Crystal, Symmetry, System, Functional, Remark, ΔHf [eV atom⁻¹], expt.
copper aluminium ditelluride, No. 160, -, PBEsol, -, -0.23, -
ordered HfSn₀.₅Si₀.₅O₄, No. 10, -, r²SCAN, -, -3.04, -
Co4CuSe8, F-43m, -, r²SCAN, -, -0.34, -
Lu₆As₃Sb₂Bi, No. 12, -, r²SCAN, -, -1.39, -
ScHf₃C₂S₂, No. 156, -, MS2, doubtful: it includes the strain energy of another functional's geometry, -1.42, -
YMn₂Sn₂, No. 139, -, WC, not the ground state; doubtful: it includes the strain energy of another functional's geometry, -0.11, -
AgAuIn₂Te₄, No. 82, -, AM05, doubtful: it includes the strain energy of another functional's geometry, -0.16, -
TaNbMn, No. 74, ferromagnetic, BEEF-vdW, doubtful: it includes the strain energy of another functional's geometry, 0.00, -
Ga3Al5N7As, P3m1, -, PET-MAD-S 1.6 (machine-learned potential), -, -1.01, -
Hf₃Ni₂Si₃Ge, No. 8, -, PBEsol, -, -0.80, -
Co₇Ag, No. 42, -, MACE-MPA-0 (machine-learned potential), -, 0.21, -
RbKZnTe, No. 216, -, HSE06, -, -0.59, -
Y2Fe3RuGe4, C222, -, PBEsol, -, -0.56, -
Ni₂Pd₂Sn₃, No. 38, -, PBEsol, -, -0.24, -
ordered Ge₀.₅Si₀.₅C, No. 25, -, PBEsol, -, 0.62, -
TiPdSi, No. 189, -, mBEEF, -, -0.86, -
ZrV5, Cmmm, -, MACE-MPA-0 (machine-learned potential), -, 0.14, -
Mn2Pd3Al, P4mm, spins ferromagnetic, LDA, doubtful: it includes the strain energy of another functional's geometry, -0.17, -
BaAg₂AlSe₄, No. 121, -, HSE06, -, -0.97, -
As2SSe2, C2/m, -, vdW-DF-cx, -, -0.18, -
Ca₂AgBiS₄, No. 10, -, r²SCAN, -, -1.32, -
C₁₈H₁₀Br₂N₂, No. 14, -, LDA, doubtful: it includes the strain energy of another functional's geometry, -0.05, -
Rb2AsSiH, P21/m, -, LDA, -, -0.40, -
CoPt5Cu4, P4/mmm, -, r²SCAN, -, -0.16, -
Hf₂CrSi₂, No. 12, ferromagnetic, r²SCAN+rVV10, doubtful: it includes the strain energy of another functional's geometry, -0.65, -
Rh7Au, Fm-3m, -, PBEsol, -, 0.11, -
Pd₄Te₃SeBr₈, No. 8, -, LDA, doubtful: it includes the strain energy of another functional's geometry, -0.61, -
Ag2AlGaS4, I-4, -, PBEsol, -, -0.64, -
Pt₃Ni₅, No. 119, -, PBEsol, -, -0.06, -
α-quartz silicon(IV) oxide, -, -, HSE06, doubtful: it includes the strain energy of another functional's geometry, -2.92, "formation enthalpy -3.147 eV/atom (low quartz (α-quartz), 298 K)"
Hf₃Ga₂, No. 127, -, LDA, doubtful: it includes the strain energy of another functional's geometry, -0.49, -
ZrVMo₂N₄, No. 2, -, PET-OMAD-S (machine-learned potential), -, -0.99, -